formula & symmetry & case & method & computed band-gap energy [eV] \\
\hline
hexagonal La$_{2}$NiCuGe$_{2}$ & P$\bar{6}$m2, no. 187 & (11$\bar{2}$0) facet, film thickness 8.3 Å & DFT-HSE06 & 0.00 \\